DFT results

Calculations on ordered Ge0.25Sn0.75O (P4mm) with PBE0 yield a calculated VBM–CBM gap of 1.43 eV.